Simulation summary

According to HISS, the (110) surface of Rh2CoAl3 (P4/mmm) (8.3 Å film) has a DOS within ~0.2 eV of E_F of 0.219 states/eV per atom, a near-E_F spin polarization of 0.80 % and a maximum site-projected spin moment of 1.652 μ_B.

At the DFT (PBEsol) level, zirconium substituting for tungsten in NbWMn4 (F-43m) (substitution level 1/4) (remark: doubtful) shows a net magnetic moment of the simulation cell (spin only) of 3.594 μ_B.

At the DFT (r2SCAN) level, SrCuGaSi2 (I-4m2) shows a DOS within ~0.2 eV of E_F of 0.180 states/eV per atom.

According to DFT (PBEsol), the neutral scandium vacancy in ScFe4Si2 (P4_2/mnm) (28 atoms/cell) has an average nearest-neighbor outward relaxation at the defect site of -0.040 angstrom and a maximum displacement of a host atom from its unrelaxed position of 0.285 angstrom.

At the MACE-MPA-0 (machine-learned potential) level, the (001) surface of PtSTe (P21/m) (13.4 Å film) shows a surface formation energy of 0.87 J m-2.

According to DFT (r2SCAN), Nb substituting for Ta in a sheet of HfTaS3Se (1 in 6) has a calculated width of the largest electronic gap close to E_F of 0.325 eV and a calculated HOMO-LUMO energy gap ΔE_HL of 0.035 eV.

At the DFT (r2SCAN) level, the (11-20) surface of NaCu4S4 (P-3m1) (3.8 Å film) shows a calculated E_gap of 0.00 eV.

According to hybrid DFT (HSE06), the (010) surface of Sn6S2SeTe3 (C2/m) (19.3 Å film) (remark: doubtful: it includes the strain energy of another functional's geometry) has a surface formation energy of 0.22 J m-2.

At the optB88-vdW level, the neutral silicon vacancy (site 2 of 6) in SnSi6 (C2/m) (Sn-rich case, periodic cell with 42 atoms) (remark: doubtful: it includes the strain energy of another functional's geometry) shows a formation energy of 2.61 eV.

At the r2SCAN+SOC level, VRh5 (Cmmm) shows a DOS within ~0.2 eV of E_F of 0.742 states/eV per atom.

At the DFT (PBEsol) level, germanium substituting for silicon in TaCoSi (Pnma) (substitution level 1/8) shows a substitution energy of 0.88 eV.

According to HSE12, the (110) surface of PbSe2 (Pa-3) (10.1 Å film) has an E_vac − E_CBM of 3.05 eV.

According to hybrid DFT (HSE06), a neutral H interstitial in WPtCu (P4/nmm) (54-atom cell, from the pure elements) (remark: doubtful: it includes the strain energy of another functional's geometry) has a formation energy of 0.14 eV.

At the PBEsol+SOC level, aluminum substituting for tin in Sr2CaSnTe4 (P2/m) (substitution level 1/4) shows a net magnetic moment of the simulation cell (spin only) of 0.991 μ_B, a maximum site-projected spin moment of 0.176 μ_B and a max. abs. orbital moment on a single atom of 0.004 μ_B.

At the r2SCAN+D3(BJ)-ATM level, the (100) surface of Cs2VF4 (I4/mmm) (4.2 Å film) (remark: not the ground state; doubtful: it includes the strain energy of another functional's geometry) shows a surface formation energy of 0.45 J m-2.

According to WC, RbAlO2(110) surface (I-42d) (7.9 Å thick film) (remark: doubtful: it includes the strain energy of another functional's geometry) has a surface formation energy of 1.31 J m-2.